Calculated properties

formula; system; theory; remark; initial-state O 1s binding-energy shift (relative to its element's mean in the defect-free film) [eV]; initial-state O 1s binding-energy shift (relative to the same atom without the defect) [eV]
a-In–Ga–Zn–O with cation ratio In:Ga:Zn = 3:1:1; "O atom (bonded to 4 In; 3.53 Å from the defect) at interstitial H (charge +1; as a hydroxyl; nearest metals In at 2.6 Å, In at 2.7 Å, Zn at 2.9 Å, In at 2.9 Å and In at 3.1 Å)"; r²SCAN; "not checked against measurements; a learned potential made the glass; without the cell's charged background, about 0.2 eV higher per unit of positive charge; with the core hole its sign may differ"; 0.14; 0.05